formula  space group  case  functional  median phonon group velocity (heat-carrying modes, minimum-κ direction) [km s⁻¹]  median relaxation time of heat-carrying phonons along the lowest-κ direction [ps]
HfLiRbS3  Cmcm, orthorhombic  temp. 600 K  DFT-r2SCAN  1.6  11